DFT results

compound, space group, system, method, remark, E_vac − E_F [eV]
(1 0 0)-oriented orthorhombic WB surface, -, d_slab = 7.9 Å, HSE, -, 4.9
(11-20)-oriented HfTiNbN₃ surface, "P3m1, no. 156", d_slab = 4.6 Å, r²SCAN, -, 3.5
BeHfSi, P63/mmc, "(11-20) surface, 5.5 Å film", GGA-PBEsol, -, 4.5
CuZnBi, -, "Ge-for-Bi substitution in a sheet, 1 out of 8", HSE, doubtful, 4.1
(1 1 0)-oriented Ti₂RuRh surface, "Fm-3m, no. 225", d_slab = 10.8 Å, r²SCAN, -, 4.5
(11-20)-oriented Ru₂CoNi₂Al₃ surface, "R3m, no. 160", d_slab = 6.1 Å, BLYP, -, 4.2
(1 1 0)-oriented MgScCu₂ surface, "Fm-3m, no. 225", d_slab = 4.5 Å, r2SCAN+D3(BJ), -, 3.7
(10-10)-oriented Ca₂RuGa₃ surface, "P6₃/mmc, no. 194", d_slab = 4.7 Å, r²SCAN, -, 2.6
(10-10)-oriented Mg₃Ir₂CuIn₃ surface, "P-62m, no. 189", d_slab = 6.6 Å, vdW-DF-cx, -, 3.8
BaCa, P4/nmm, "(100) surface, 11.7 Å film", r2SCAN+SOC, -, 2.5
LaC8, P6/mmm, "(10-10) surface, 8.6 Å film", GGA-PBEsol, -, 1.9
(1 1 0)-oriented TiRuPtAl surface, "P4mm, no. 99", d_slab = 4.4 Å, HSE, -, 4.7
Pd6Au5Al, Immm, "(001) surface, 6.2 Å film", HSE, -, 5.0
(0 1 0)-oriented Ba₂Al surface, "C2/m, no. 12", d_slab = 4.5 Å, r²SCAN, -, 2.1
(1 0 0)-oriented Sc₄SiSe₃ surface, "I4/mmm, no. 139", d_slab = 8.1 Å, HSE, -, 3.1
ordered GaTe₀.₅Se₀.₂₅S₀.₂₅, -, "neutral Ga monovacancy (site 7 of 8) in a sheet, 32 atoms/cell", r2SCAN+D3(BJ), doubtful, 5.7
La3Sb2S, P-3m1, "(10-10) surface, 3.8 Å film", r²SCAN, -, 2.4
Y2ScAu2, P4/mbm, "(100) surface, 11.9 Å film", N12, -, 3.0
HfCoSi, P4/nmm, "(100) surface, 5.5 Å film", HISS, -, 4.1
(1 1 0)-oriented ordered Ta₀.₁Nb₀.₉ surface, "P4/mmm, no. 123", d_slab = 6.9 Å, GGA-PBEsol, -, 4.7
Ag4Zn5Al, P4/mmm, "(110) surface, 7.9 Å film", BEEF-vdW, -, 4.5
(1 0 1)-oriented Y₄Sc₃ surface, "I4/mmm, no. 139", d_slab = 10.2 Å, vdW-DF, -, 2.4
(1 0 0)-oriented YMnGe surface, "P4/nmm, no. 129", d_slab = 11.8 Å, GGA-PBEsol, -, 3.6
(1 1 0)-oriented RhBi₄ surface, "P4/nbm, no. 125", d_slab = 13.3 Å, r²SCAN, -, 4.0